crystal, symmetry, case, theory, remark, top optical phonon [cm⁻¹]
Sn2Ge3S2Se3, R3m, -1.5% uniaxial strain along [0001], PBEsol, doubtful: it relaxed to a cell whose proportions differ from the given one's by over 8%; without LO-TO splitting, 239
Zn2CdMgO4, P-42m, -, SevenNet-0 (machine-learned potential), without LO-TO splitting, 493
Ag2GeS3, Cc, -, r²SCAN, without LO-TO splitting, 414
MoTaSe3Te, P3m1, -, rVV10, without LO-TO splitting, 290
stannite-type ZnCu2GeSe4, -, +1% biaxial strain in the (001) plane, PBEsol, without LO-TO splitting, 256
Cu3Ni, Pm-3m, on the lattice of NiPt3, r²SCAN, without LO-TO splitting, 123
TiSi3C4, P-4m2, at 8 GPa, r²SCAN, without LO-TO splitting, 906
Pt3Ba, R-3m, -3% uniaxial strain along [11-20], MACE-MPA-0 (machine-learned potential), without LO-TO splitting, 182